Computed values

* amorphous In-Zn-O with In:Zn = 1:1, O atom (bonded to 4 Zn; 2.85 Å from the defect) at interstitial H (charge -1; as H on metal; nearest metals Zn at 1.6 Å, Zn at 1.7 Å, In at 3.3 Å, Zn at 3.5 Å and In at 3.6 Å): r2SCAN (remark: such values missed their lab check; a learned potential made the glass; usually not the lowest form at this charge) C_Q(¹⁷O) 1.58 MHz, asymmetry parameter of the nuclear quadrupole interaction 0.38
* clean GaN(10-10) slab, C atom (bonded to 3 H and C; one of 2 alike) of intact adsorbed acetylacetone (enol), coverage 1.01 per nm²: r²SCAN ΔSCF on r²SCAN+rVV10 geometries (remark: not checked against measurements; at best metastable, as a reacted form is lower) C 1s core-level shift relative to C bonded to 3 H and C in gas-phase Hacac, averaged over 2 such atoms -1.50 eV, initial-state part of the C 1s shift (relative to C bonded to 3 H and C in gaseous Hacac, a mean over 2 such atoms) 0.05 eV, final-state (screening) part of the C 1s shift (relative to C bonded to 3 H and C in gaseous Hacac, a mean over 2 such atoms) -1.55 eV
* amorphous GeSe2, reaction Se-Se + HCl → Se-Cl + H-Se of one molecule with one Se-Se bond, at one 2.34 Å bond picked for a low transition state and for a low product, with the attacked Se bonded to 1 Se and 1 Ge, and the leaving Se to 1 Se and 1 Ge at an angle of 101° to the bond: transition-state theory on r²SCAN+rVV10 (remark: not checked against measurements; a learned potential made the glass; other bonds change too; the highest of 2 saddles; the attacked bond doesn't fully break; no tunnelling or back reaction) base-10 logarithm of the ZPE-inclusive rate prefactor in s⁻¹ at 25 °C 13.5, base-10 logarithm of the unimolecular rate constant in s⁻¹ for reaction of the pre-reactive complex at 400 °C 2.7, base-10 logarithm of the ZPE-inclusive rate prefactor in s⁻¹ at 400 °C 13.1, base-10 logarithm of the unimolecular rate constant in s⁻¹ for reaction of the pre-reactive complex at 900 °C 7.0, base-10 logarithm of the ZPE-inclusive rate prefactor in s⁻¹ at 900 °C 13.0
* aqueous-phase Si–N bond cleavage of Si(OSiH₃)₃–NHSiH₃ (silicon oxynitride cluster) by HF alongside HCl, 3 further explicit waters, etchant at 1 mol/L, its parts already together, associative path: ωB97M-V/SMD//B3LYP-D4 (remark: this method missed its lab check; ωB97M-V's Si-N barriers are far below those from measured etch rates) gas-phase ΔE_el part of the activation Gibbs energy at 25 °C -52.4 kJ/mol, implicit solvation term in ΔG‡ (25 °C) 9.5 kJ/mol, contribution of the zero-point energy change to the free energy of activation at 25 °C 16.4 kJ/mol, thermal enthalpy component of the free energy barrier at 25 °C -1.0 kJ/mol, entropic contribution (−TΔS‡) to the Gibbs free energy of activation at 25 °C 61.4 kJ/mol
* gas-phase ligand exchange Rh(EtCp)(chd) + AlCl3 → Rh(chd)Cl + Al(EtCp)Cl2, chd: 1,3-cyclohexadiene: ωB97X-D3(BJ) reaction entropy change ΔS at 298 K and a pressure of 1 bar 28.1 J/(mol K), zero-point energy correction to the reaction enthalpy -0.1 kJ/mol
* Si₄₀O₇₀ model of amorphous SiOₓ with x = 1.75, reaction Si-Si + H2 → Si-H + H-Si of one molecule with one Si-Si bond, at one 2.35 Å bond picked as typical, with the attacked Si bonded to 3 O and 1 Si, and the leaving Si to 3 O and 1 Si at angles of 105°, 112° and 116° to the bond: PBE0-D3(BJ) on r²SCAN+rVV10 geometries (remark: not checked against measurements; the glass is a bond-switching model) reactant complex energy with respect to the isolated molecule and the empty glass -0.13 eV
* polar o-HfO₂ with 12.5% of the cations replaced by Ho and 3.12% of the O sites left vacant as compensation, stress-free, one quasi-random Hf28Ho4O62 cell, single domain, axis 1 the long one and 3 along the polarization as counted from fluorite: r2SCAN (remark: not checked against measurements) C11 339 GPa, C22 383 GPa, C33 388 GPa, C23 131 GPa, C13 110 GPa, C12 141 GPa
* rhombohedral BaTiO3 [R3m], Mg on Ti's site: r2SCAN Bader charge of the Mg atom in charge state 0 1.76 e, Bader charge of the Mg atom in charge state -2 1.76 e